DFT results

clean Cu(111), P atom (bonded to 3 F, and to Cu of the surface) of intact adsorbed PF3, adsorbed at an areal density of 1.14/nm² / PBEsol ΔSCF on r2SCAN+rVV10 geometries (remark: its lab check passed, but had no case like this) / P 2p3/2 BE (vs. E_F, one-point calibration to experiment): 133.73 eV
monoclinic ZrO2 [P21/c], Tc on Zr's site, charge -1, spin 1, about C1 symmetry, nucleus: O with 3 Zr at 2.13 to 2.25 Å and 1 Tc at 2.22 Å, 2.22 Å from the atom with the most spin / HSE06 / N_p↑ − N_p↓ in the atom's PAW sphere: 0.010 electrons
HfSiO4 [No. 141], defect pair of the O vacancy and the O vacancy, charge -2, atom: Hf with 5 O at 2.12 to 2.51 Å and 2 Si at 2.65 to 2.75 Å, 1.6 Å from the defect / PBEsol ΔSCF on r2SCAN geometries (remark: such values missed their lab check, which had only other elements; the frozen core may make Hf's shifts 10 to 20% too large) / Hf 4f core-level shift (CLS) referenced to the ideal bulk crystal: -2.52 eV
gas-phase ion-pair formation e⁻ + ScEt2(NH2) → ScEt(NH2)⁺ (rearranged) + C2H5⁻ + e⁻ / B2GP-PLYP-D3(BJ)//ωB97X-D3(BJ) (remark: not checked against measurements) / minimum energy thermochemically required for the reaction at 0 K: 8.70 eV
Cu2O(111) (clean surface), B atom (in B2H6; bonded to 4 H, and to Cu of the surface) of reacted B2H6 (rearranged), adsorbed at an areal density of 0.81/nm² / r2SCAN ΔSCF on r2SCAN+rVV10 geometries (remark: not checked against measurements; another termination may be more stable; the surface is metastable, as it has a lower form; includes a rearrangement of the slab; other products may be lower) / B 1s CLS vs. the B site with 4 H and one B as bonded neighbors in gas-phase B2H6: -3.10 eV / B 1s chemical shift in the initial-state approximation, referenced to boron bonded to 4 H and one B in the free B2H6 molecule: -0.42 eV / B 1s final-state shift vs. B with 4 H and one B as nearest neighbors in B2H6 vapor: -2.68 eV
Si(100)-2×1 saturated with one OH and one H per dimer (OH groups aligned on one side of the row), gain peak (mostly the N-C stretch of CH3 bonded to N) in the infrared difference spectrum (after less before, reacting groups only, field normal to the surface, 20 cm-1 line width) of the step O-H* + Hf(NEtMe)4 → O-Hf(NEtMe)3* + HNEtMe, lateral cell size 1.2 nm² / r2SCAN+rVV10 (remark: not checked against measurements; the product may have lower forms) / ΔI_IR gained per cell (equal-height single line): 23 km/mol
rutile SnO2 [No. 136], O self-interstitial, total magnetic moment 1 μB for q = +1 and 0 μB for q = 0 / r2SCAN (remark: one charge would lose its carrier to a band) / generalised configuration coordinate offset ΔQ between the +1 and 0 charge states: 3.98 amu^½ Å / largest single-atom relaxation between charge states +1 and 0: 0.28 Å
non-crystalline In-Zn oxide of metal composition In:Zn = 1:3, O atom (bonded to 2 In and 2 Zn; 3.90 Å from the defect) (the lower in coupling of 2 such) at an O vacancy with one H 4.1 Å away (charge -1; as H on metal; the missing O was bonded to 1 In and 3 Zn; the metals nearest to the vacant site are In at 1.4 Å, Zn at 1.8 Å, Zn at 2.1 Å, Zn at 2.7 Å and Zn at 3.3 Å) / LAK on r2SCAN geometries (remark: such values missed their lab check; a learned potential made the glass; it may ionize in a larger cell; metals trap two of the electrons, and in HSE06 such forms are almost never as stable as charge +1; the sign means little, as η is near 1) / electric quadrupole coupling constant C_Q of the O-17 nucleus: -2.40 MHz
ZB InP, defect pair of Mg at the In position and N at the P position, charge -1, C3v symmetry, local vibrational mode: the 2nd highest of 4, 2-fold degenerate / r2SCAN / kinetic energy distribution (KED) fraction for the N atom in the defect: 0.94
β-Ga2O3, K at the Ga position, charge +2, spin 2, on the Ga site with 4 O at a mean 1.84 Å, about C1 symmetry, nucleus: O with 2 Ga at 1.97 to 1.99 Å and 1 K at 2.23 Å, with the most spin / HSE06 (remark: a lower, rearranged state exists; the ground state is unsure) / N_p↑ − N_p↓ in the atom's PAW sphere: 0.705 electrons
AlH2(dmap) adsorbed on Ni(111), dmap: 1-dimethylamino-2-propoxide / rev-vdW-DF2 (remark: some starts fell apart, so it may be short-lived) / shortest Al–Ni bond length between adsorbate and surface: 2.30 Å / shortest N–Ni bond length between adsorbate and surface: 2.19 Å / shortest H–Ni bond length between adsorbate and surface: 1.54 Å / longest carbon-carbon bond length in the adsorbate: 1.54 Å / intra-adsorbate Al–O bond length: 1.71 Å / intra-adsorbate C–O bond length: 1.42 Å
a-In–Ga–Zn–O with cation ratio In:Ga:Zn = 2:3:1, Ga atom (bonded to 4 O; 2.93 Å from the defect) at an O vacancy holding two H (charge +2; as one H on metal and a hydroxyl; the missing O was bonded to 2 In and 1 Ga; nearest metals Ga at 1.8 Å, In at 2.1 Å, In at 2.5 Å, Ga at 2.9 Å and Zn at 3.1 Å) / r2SCAN (remark: not checked against measurements; a learned potential made the glass; without the cell's charged background, about 0.2 eV higher per unit of positive charge; with the core hole its sign may differ) / initial-state gallium 1s core-electron binding energy minus its mean value in the film without defects: 0.03 eV / Ga 1s binding energy shift without final-state effects, relative to the same atom in the absence of the defect: 0.09 eV